Simulation summary

When Mg2Pt5Sb [Pbam] is calculated with r²SCAN+rVV10+SOC, the density of states N(E) averaged over approximately E$_{F}$ ± 0.4 eV is 0.353 states/eV per atom.
We ran DFT (LDA) on the point defect Ge$_{In}$ in Pd$_{3}$In [Pm$\bar{3}$m] (site fraction 1/8) and found that its density of states N(E) averaged over approximately E$_{F}$ ± 0.4 eV is 0.758 states/eV per atom.
When a neutral Li interstitial in MgIrZn2O6 [R3] (40-atom cell) is calculated with OFR2, the density of states N(E) averaged over approximately E$_{F}$ ± 0.4 eV is 0.538 states/eV per atom.
We ran optPBE-vdW on the neutral point defect V$_{S}$ (site 1 of 4) in ordered TiW$_{0.5}$Mo$_{0.5}$S$_{4}$ [Imm2] (24-atom host supercell) (remark: doubtful: the average over energy may be far from the value at the Fermi level itself, and can even change the other way) and found that its density of states N(E) averaged over approximately E$_{F}$ ± 0.4 eV is 0.385 states/eV per atom.
When the point defect As$_{Si}$ (8-fold site) in ScRh$_{3}$Si$_{7}$ [R$\bar{3}$c] (site fraction 1/28) is calculated with DFT-PBEsol, the density of states N(E) averaged over approximately E$_{F}$ ± 0.4 eV is 0.277 states/eV per atom.
We ran DFT-HSE06 on In substituting for Si in PuRu2Si2 [I4/mmm] (1 in 10) and found that its density of states N(E) averaged over approximately E$_{F}$ ± 0.4 eV is 0.402 states/eV per atom, its spin polarization near the Fermi level is 0.41 %, its total magnetic moment per cell is 26.04 μB and its largest local magnetic moment (spin contribution) is 4.829 μB.
When the neutral point defect C$_{Al}$ in TiMoAlC [P6$_{3}$mc] (32-atom host supercell) is calculated with DFT-HSE06, the density of states N(E) averaged over approximately E$_{F}$ ± 0.4 eV is 0.339 states/eV per atom.
We ran DFT-PBEsol on the point defect Si$_{Al}$ (site 1 of 2) in Ta$_{2}$Ru$_{5}$Al$_{3}$ [P$\bar{1}$] (site fraction 1/9) and found that its density of states N(E) averaged over approximately E$_{F}$ ± 0.4 eV is 0.335 states/eV per atom.
When the point defect Si$_{V}$ (12-fold site) in V$_{5}$Se$_{4}$ [I4/m] (6.67% Si substitution) is calculated with mTASK, the density of states N(E) averaged over approximately E$_{F}$ ± 0.4 eV is 0.445 states/eV per atom.
When Sb5Se8 [F-43m] is calculated with DFT-HSE06, the density of states N(E) averaged over approximately E$_{F}$ ± 0.4 eV is 0.189 states/eV per atom.
We ran mBEEF on BaIrIn4 [Pmma] and found that its density of states N(E) averaged over approximately E$_{F}$ ± 0.4 eV is 0.360 states/eV per atom.
We ran r²SCAN+SOC on the neutral point defect V$_{Y}$ (next to 2 Pt and 14 Zn) in Y$_{3}$Pt$_{2}$Zn$_{9}$ [C2/m] (28-atom host supercell) and found that its density of states N(E) averaged over approximately E$_{F}$ ± 0.4 eV is 0.432 states/eV per atom.